{"formula": "F-terminated m-HfO2(-111) (18.3 F nm⁻²)", "case": "surface Hf atom (bonded to 3 O, 4 F and H; 2.2 Å below the adsorbate-free surface's top heavy atom) beside intact adsorbed trisilylamine, surface concentration Γ = 0.76 nm⁻²", "xc": "r2SCAN ΔSCF on r2SCAN+rVV10 geometries", "remark": "its lab check passed, but had no case like this; the surface is metastable, as it has a lower form; its calibration, in a metal, may not carry over; a bond of the surface opens; less sure, as electrons probably drifted into a level that the hole pulls down; less sure for a transition metal in a compound", "Hf 4f7/2 binding energy (referenced to the vacuum level of the adsorbate-free surface, calibrated to one measured line) [eV]": 24.55}